According to DFT (r2SCAN), the RhAu₂Zn₃ (1 1 0) surface [P4/mmm] (4.3 Å film) has a specific surface energy of 1.24 J m⁻².
At the hybrid DFT (HSE06) level, MoAs [P3m1] shows a DOS within ~0.4 eV of EF of 0.363 states/eV per atom.
According to DFT (PBEsol), a neutral Nb vacancy in NbPtCu [P-6m2] (36-atom cell) has a DOS within ~0.4 eV of EF of 0.663 states/eV per atom.
At the mBEEF level, a neutral hafnium-site vacancy (V_Hf) in ordered Hf₀.₅Ti₀.₅Te₂ [P-3m1] (36-atom cell, from the pure elements) (remark: doubtful: it includes the strain energy of another functional's geometry) shows a ΔEf of 4.81 eV.